crystal, symmetry, functional, mean atomic volume [Å^3/atom]
Al3InP4, R3m, r2SCAN+rVV10, 21.6
IrCsH3, P63/mmc, r2SCAN, 17.7